Calculated properties

B2NAs (space group No. 115), +3% strain along the [110] axis, no transverse cell relaxation; PET-OMat-S (machine-learned potential); elastic strain energy: 10.31 meV atom⁻¹; stress along the uniaxial loading direction (positive for tension): 11.19 GPa
GaBAs2 (space group No. 160), +0.8% isotropic strain within the (0001) plane; r²SCAN; elastic strain energy: 1.488 meV atom⁻¹; average in-plane stress (σxx + σyy)/2 (tensile > 0): 1.619 GPa
cubic Li3Sb, uniaxial [110] strain of +1.6%; MACE-MPA-0 (machine-learned potential); elastic strain energy: 0.901 meV atom⁻¹; stress along the uniaxial loading direction (positive for tension): 1.012 GPa
stishovite (SiO2), uniaxial [110] strain of -1%; GGA-PBEsol; elastic strain energy: 1.465 meV atom⁻¹; stress along the uniaxial loading direction (positive for tension): -5.862 GPa
Ge2Si (space group No. 141), +2% isotropic strain within the (001) plane; optB86b-vdW; elastic strain energy: 7.083 meV atom⁻¹; average in-plane stress (σxx + σyy)/2 (tensile > 0): 2.444 GPa
ZnSe, uniaxial [111] strain of -1%; Stillinger-Weber (force field); elastic strain energy: 0.548 meV atom⁻¹; stress along the uniaxial loading direction (positive for tension): -0.764 GPa
ordered In0.5Al0.5Sb (space group No. 115), -2.25% isotropic strain within the (001) plane; PET-OMAD-S (machine-learned potential); elastic strain energy: 6.258 meV atom⁻¹; average in-plane stress (σxx + σyy)/2 (tensile > 0): -1.427 GPa
zincblende BN, -3% isotropic strain within the (001) plane; GGA-PBE; elastic strain energy: 31.29 meV atom⁻¹; average in-plane stress (σxx + σyy)/2 (tensile > 0): -29.10 GPa
wurtzite BeO (space group No. 186), (0001) plane strained biaxially by -1.5%, remaining dimensions unchanged; MACE-MPA-0 (machine-learned potential); elastic strain energy: 5.193 meV atom⁻¹; average in-plane stress (σxx + σyy)/2 (tensile > 0): -8.165 GPa
greenockite (CdS), +1.5% isotropic strain within the (0001) plane; GGA-PBE; elastic strain energy: 2.289 meV atom⁻¹; average in-plane stress (σxx + σyy)/2 (tensile > 0): 1.290 GPa
ordered In0.5Al0.5P (space group No. 115), uniaxial [100] strain of -2.4%; r²SCAN; elastic strain energy: 4.916 meV atom⁻¹; stress along the uniaxial loading direction (positive for tension): -2.846 GPa
ordered AlP0.5As0.5 (space group No. 156), +2.4% isotropic strain within the (0001) plane; PET-MAD-S 1.6 (machine-learned potential); elastic strain energy: 13.26 meV atom⁻¹; average in-plane stress (σxx + σyy)/2 (tensile > 0): 3.928 GPa
AlBP2 (space group No. 160), uniaxial [11-20] strain of -1%; LDA; elastic strain energy: 0.943 meV atom⁻¹; stress along the uniaxial loading direction (positive for tension): -1.947 GPa
ScAlN2 (space group R-3m), -1.6% biaxial strain in the (0001) plane; AM05; elastic strain energy: 9.460 meV atom⁻¹; average in-plane stress (σxx + σyy)/2 (tensile > 0): -9.628 GPa
fluorite CdF2, (001) plane strained biaxially by +2.4%, remaining dimensions unchanged; MS2; elastic strain energy: 10.21 meV atom⁻¹; average in-plane stress (σxx + σyy)/2 (tensile > 0): 5.499 GPa
wurtzite SiC, -1% isotropic strain within the (10-10) plane; Tersoff (force field); elastic strain energy: 3.709 meV atom⁻¹; average in-plane stress (σxx + σyy)/2 (tensile > 0): -5.994 GPa